r2SCAN+SOC run on TaSiP (P4/nmm), (100) surface, 8.5 Å film finished: work function φ = 4.72 eV
PBEsol run on orthorhombic AgCu2Al (Pmmn), (001) face, film thickness 14.0 Å finished: work function φ = 4.39 eV
r2SCAN run on Pd8InSn2 (Immm), (001) surface, 12.1 Å film finished: work function φ = 4.72 eV
HSEsol run on Ru4FeGa5 (P4/mmm), (110) surface, 4.2 Å film (remark: doubtful) finished: work function φ = 4.79 eV
PBEsol run on orthorhombic CaAu2Zn5 (Immm), (100) face, film thickness 9.5 Å finished: work function φ = 3.85 eV
optPBE-vdW run on hexagonal BaPt2In (P63/mmc), (11-20) face, film thickness 11.6 Å finished: work function φ = 3.44 eV
LDA run on trigonal Nb2CSSe (P3m1), 2D sheet, 1-layer slab (remark: doubtful) finished: work function φ = 5.27 eV
HSE12 run on rhombohedral PtNi2Si3 (R3m), (11-20) face, film thickness 7.4 Å (remark: doubtful: the cells may differ in a second way, such as a distortion that only some of them made, so their differences needn't come from the stated change) finished: work function φ = 4.93 eV
r2SCAN run on Pt8Al, (100) film, about 8 Å thick ({110} on the underlying cubic axes), with Ni for the outermost Pt finished: work function φ = 4.16 eV
vdW-DF-C09 run on trigonal HfNi2As2 (P-3m1), (11-20) face, film thickness 3.9 Å finished: work function φ = 4.63 eV
PBEsol run on Hf3Si, film with its surfaces parallel to the (100) planes, with a thickness of about 11 Å finished: work function φ = 3.74 eV
rVV10 run on CoC4N2H8O4 (C2/m), sheet, 2 layers (remark: doubtful: the run may have ended in a false, metastable or unconverged electronic or spin state) finished: work function φ = 4.68 eV
HSE06 run on MgAgBi, film with its surfaces parallel to the (110) planes, ~12 Å thick, outermost Ag replaced by Cu finished: work function φ = 4.15 eV
WC run on SrRu2Ge2 (I4/mmm), (101) surface, 11.9 Å film finished: work function φ = 4.32 eV
BEEF-vdW run on tetragonal YSc2Pd3 (P4/mmm), (110) face, film thickness 9.4 Å finished: work function φ = 3.52 eV
SG4 run on orthorhombic Cu2GeS3 (copper germanium sulphide) (Imm2), (010) face, film thickness 16.5 Å finished: work function φ = 4.64 eV
HSE06 run on tetragonal GdScGe (I4/mmm), (001) face, film thickness 15.5 Å finished: work function φ = 2.72 eV
BEEF-vdW run on YCoAl2, film with its surfaces parallel to the (001) planes, ~14 Å thick, outermost Al replaced by Si finished: work function φ = 4.52 eV
LDA run on hexagonal Hf3RhCo2Al3 (P-62m), (10-10) face, film thickness 17.8 Å finished: work function φ = 4.17 eV
HSE06 run on monoclinic V5Al2 (C2/m), (001) face, film thickness 6.6 Å finished: work function φ = 3.42 eV
HSE06 run on Ni2CuIn2, (11-20) film, about 8 Å thick (on the ordered crystal's own axes) finished: work function φ = 4.33 eV
GAM run on orthorhombic Ti2TaRu3 (Cmmm), (010) face, film thickness 6.5 Å finished: work function φ = 4.29 eV
r2SCAN+SOC run on HfNb2CN2 (I4mm), (110) surface, 4.4 Å film (remark: doubtful) finished: work function φ = 2.67 eV
SOGGA run on U2Pd2In (P4/mbm), (100) surface, 11.2 Å film finished: work function φ = 3.29 eV